compound  symmetry  case  method  remark  result
Sr3Cu2Sc2O5S2  I4/mmm  (101) surface, ending in ScO over O, from the bulk band edges  DFT (r2SCAN)  -  IP 3.94 eV
CdTeSe (25.7% Se)  F-43m  disordered solid solution  r2SCAN+rVV10  -  volume 32.9 A^3/atom
VRh2Zn(001)  Pmmm  outermost layer half a layer of Zn, subsurface Rh  DFT (r2SCAN)  -  mean in-plane tensile surface stress 3.9 N/m
cobalt phosphoselenide(100)  Pbca  outermost layer PSe, subsurface Co, from the bulk band edges  DFT (r2SCAN)  -  IP 5.46 eV
YCuTe2  P3m1  Y_{Cu} defect  r2SCAN+rVV10 with HSE06 band edges  further charges may be stable  double donor level (2+/+) above E_v 0.58 eV; double donor level (2+/+) below E_c 0.54 eV
B27 YCu  -  -  DFT (r2SCAN)  -  d_NN(Cu–Cu) 2.63 Å; nearest-neighbour bond length d(Y–Cu) 2.82 Å
Sc3GaTe6  Cmc21  Ga on Te's site, site 4a at 0 0.46 0.8, in the growth that favours it most  r2SCAN+rVV10 with HSE06 band edges  further charges may be stable  ΔH_f (E_F = E_VBM + E_g/2) 2.18 eV
T2-MgAl2C2  P-3m1  Al on Mg's site  r2SCAN with HSE06 band edges  -  donor level (+/0) above E_v 2.48 eV; donor level (+/0) below E_c 0.01 eV
B2 YMg(110)  -  outermost layer YMg, subsurface YMg  DFT (r2SCAN)  -  specific surface energy 1.05 J/m^2
La4As2O3S6(010)  Iba2  outermost layer half a layer of O, subsurface LaS  DFT (r2SCAN)  -  theoretical surface bandgap E_g 2.15 eV
Rb2NaMoF6  Fm-3m  (111) surface, ending in half a plane of Na over RbF3  r2SCAN+U  -  site-projected magnetic moment of the outermost Mo atoms 1.68 Bohr magnetons
Ag3NSeO3(10-11)  R3c  outermost layer half a layer of O, subsurface AgNO, from the bulk band edges  DFT (r2SCAN)  -  IP 6.20 eV